PBEsol gives a (001)-oriented film of NiAu (roughly 14 Å in thickness, outermost Au sites occupied by Pd) a density of states within about 0.2 eV of the Fermi level of 1.077 states/eV per atom, a spin polarisation near the Fermi level of -59.47 % and a largest spin moment on one atom of 0.759 μB.
HSE06 gives the (11-20) surface of Ti2Nb2C3N (R-3m) (4.6 Å film) a density of states within about 0.2 eV of the Fermi level of 0.334 states/eV per atom.